GaAs/Al0.875Ga0.125As0.875P0.125, strained to GaAs (110) by HSE06 + SOC → conduction band offset (Al0.875Ga0.125As0.875P0.125 relative to GaAs) 0.117 eV, valence band offset (GaAs relative to Al0.875Ga0.125As0.875P0.125) 0.559 eV, computed band gap of GaAs 1.304 eV, computed band gap of Al0.875Ga0.125As0.875P0.125 1.980 eV
In0.25Al0.125Ga0.625N/Al0.6875In0.3125N, strained to Mg0.1875Zn0.8125O (10−10) by HSE06 + SOC → conduction band offset (Al0.6875In0.3125N relative to In0.25Al0.125Ga0.625N) 0.299 eV, computed band gap of In0.25Al0.125Ga0.625N 2.537 eV, computed band gap of Al0.6875In0.3125N 2.994 eV
In0.625Al0.375As0.6875Sb0.3125/InSb0.1875As0.8125, strained to GaSb (110) by HSE06 + SOC → conduction band offset (InSb0.1875As0.8125 relative to In0.625Al0.375As0.6875Sb0.3125) -0.483 eV, valence band offset (In0.625Al0.375As0.6875Sb0.3125 relative to InSb0.1875As0.8125) -0.088 eV, computed band gap of In0.625Al0.375As0.6875Sb0.3125 0.699 eV, computed band gap of InSb0.1875As0.8125 0.129 eV
AlN/Al0.75Ga0.25N on Al0.8125Ga0.1875N(0001) by HSE06 + SOC → conduction band offset (Al0.75Ga0.25N relative to AlN) -0.450 eV, computed band gap of AlN 5.531 eV, computed band gap of Al0.75Ga0.25N 4.951 eV
AlAs0.375P0.625/Al0.25Ga0.75P on Al0.1875Ga0.8125P(001) by HSE06 + SOC → conduction band offset (Al0.25Ga0.75P relative to AlAs0.375P0.625) 0.445 eV, valence band offset (AlAs0.375P0.625 relative to Al0.25Ga0.75P) -0.123 eV, computed band gap of AlAs0.375P0.625 1.913 eV, computed band gap of Al0.25Ga0.75P 2.235 eV
In0.1875Al0.8125As0.625Sb0.375/InP, strained to InP (001) by HSE06 + SOC → conduction band offset (InP relative to In0.1875Al0.8125As0.625Sb0.375) -0.696 eV, valence band offset (In0.1875Al0.8125As0.625Sb0.375 relative to InP) 0.494 eV, computed band gap of In0.1875Al0.8125As0.625Sb0.375 1.586 eV, computed band gap of InP 1.384 eV
InP0.8125As0.1875/Al0.4375In0.5625As, strained to InP (001) by HSE06 + SOC → conduction band offset (Al0.4375In0.5625As relative to InP0.8125As0.1875) 0.237 eV, valence band offset (InP0.8125As0.1875 relative to Al0.4375In0.5625As) -0.110 eV, computed band gap of InP0.8125As0.1875 1.166 eV, computed band gap of Al0.4375In0.5625As 1.293 eV
Cd0.375Zn0.625Se/CdS, strained to InP (001) by HSE06 + SOC → conduction band offset (CdS relative to Cd0.375Zn0.625Se) -0.298 eV, valence band offset (Cd0.375Zn0.625Se relative to CdS) 0.594 eV, computed band gap of Cd0.375Zn0.625Se 1.795 eV, computed band gap of CdS 2.092 eV
β-Al1.5In0.25Ga0.25O3/β-AlGa0.75In0.25O3, strained to β-Al1.5In0.25Ga0.25O3 (001) by a dielectric-dependent hybrid + SOC → conduction band offset (β-AlGa0.75In0.25O3 relative to β-Al1.5In0.25Ga0.25O3) -0.359 eV, computed band gap of β-Al1.5In0.25Ga0.25O3 6.341 eV, computed band gap of β-AlGa0.75In0.25O3 5.827 eV
Ge0.65625Si0.34375/Si, strained to Si0.5Ge0.5 (001) by HSE06 + SOC → conduction band offset (Si relative to Ge0.65625Si0.34375) -0.548 eV, valence band offset (Ge0.65625Si0.34375 relative to Si) 0.429 eV, computed band gap of Ge0.65625Si0.34375 0.911 eV, computed band gap of Si 0.793 eV
Pb0.5Ba0.5SnO3/PbZrO3, strained to PbZrO3 (001) by a dielectric-dependent hybrid + SOC (remark: this method failed a lab check: barrier for electrons) → conduction band offset (PbZrO3 relative to Pb0.5Ba0.5SnO3) 1.461 eV
In0.375Al0.25Ga0.375As/In0.8125Al0.1875As0.3125P0.6875, strained to In0.4375Ga0.5625As (110) by HSE06 + SOC → conduction band offset (In0.8125Al0.1875As0.3125P0.6875 relative to In0.375Al0.25Ga0.375As) 0.140 eV, valence band offset (In0.375Al0.25Ga0.375As relative to In0.8125Al0.1875As0.3125P0.6875) 0.241 eV, computed band gap of In0.375Al0.25Ga0.375As 1.075 eV, computed band gap of In0.8125Al0.1875As0.3125P0.6875 1.455 eV
InP/In0.625Ga0.375As0.5625P0.4375, strained to InP (001) by HSE06 + SOC → conduction band offset (In0.625Ga0.375As0.5625P0.4375 relative to InP) -0.163 eV, valence band offset (InP relative to In0.625Ga0.375As0.5625P0.4375) -0.307 eV, computed band gap of InP 1.384 eV, computed band gap of In0.625Ga0.375As0.5625P0.4375 0.915 eV
Al0.25Ga0.75As0.9375P0.0625/GaAs on GaAs(001) by HSE06 + SOC → conduction band offset (GaAs relative to Al0.25Ga0.75As0.9375P0.0625) -0.199 eV, valence band offset (Al0.25Ga0.75As0.9375P0.0625 relative to GaAs) -0.168 eV, computed band gap of Al0.25Ga0.75As0.9375P0.0625 1.672 eV, computed band gap of GaAs 1.304 eV
Ga0.875Al0.125N/Ga0.375Al0.625N, strained to GaN (0001) by HSE06 + SOC → conduction band offset (Ga0.375Al0.625N relative to Ga0.875Al0.125N) 0.594 eV, computed band gap of Ga0.875Al0.125N 3.466 eV, computed band gap of Ga0.375Al0.625N 4.310 eV
InAs/In0.75Al0.25As0.875Sb0.125, strained to GaSb (001) by HSE06 + SOC → conduction band offset (In0.75Al0.25As0.875Sb0.125 relative to InAs) 0.313 eV, valence band offset (InAs relative to In0.75Al0.25As0.875Sb0.125) -0.058 eV, computed band gap of InAs 0.263 eV, computed band gap of In0.75Al0.25As0.875Sb0.125 0.517 eV